First-principles data

HSE06 gives EuFCl (space group P4/nmm) ([001] axis strained uniaxially by +2%) a theoretical bandgap energy of 2.61 eV.

rev-vdW-DF2 gives Sc₂CuAlO₅ (space group P3m1) (fixed Sc₂CuGaO₅ cell) (remark: doubtful: the gap is so narrow that the bands may be crossed or inverted) a theoretical bandgap energy of 0.07 eV.

HSE06 predicts that Pb₂CdSSe₂ (space group I4mm) has a theoretical bandgap energy of 0.45 eV.

r²SCAN+D4 gives lithium uranate (Li₂UO₄) (space group Cmmm) a theoretical bandgap energy of 2.17 eV.

PBEsol predicts that Mg₃Y₂Co₂ (space group C2/m) ((010) biaxial strain, ε = +3%) has a theoretical bandgap energy of 0.00 eV.

HSE06 predicts that lithium hexahydridoplatinate(IV) (Li₂PtH₆) (space group Fm-3m) ([110] axis strained uniaxially by +1%) has a theoretical bandgap energy of 3.85 eV.

PBEsol predicts that Mg₄Ta₂O₉ (space group P3) has a theoretical bandgap energy of 0.00 eV.

OFR2 predicts that NbSn (space group I4/mmm) has a theoretical bandgap energy of 0.00 eV.

GFN1-xTB (tight binding) predicts that ZrMo₂S₈ (space group P-3m1) has a theoretical bandgap energy of 1.09 eV.

TM gives Sn₆CSe₂ (space group C2/m) a theoretical bandgap energy of 0.00 eV.

LC-ωPBE gives Li₂BaCrO₄ (space group I-42m) (fixed Li₂SrCrO₄ cell) a theoretical bandgap energy of 8.95 eV.

CAM-B3LYP gives LiS (space group P63/mmc) a theoretical bandgap energy of 5.21 eV.